monoclinic Cd2Zn2SeS3 (C2) was studied in DFT-PBEsol, where its mean electron mass equals 0.12 electron masses. rhombohedral Ir4Cu3 (R3) was studied in DFT-HSE06, where its energy of formation equals 0.1 eV per atom.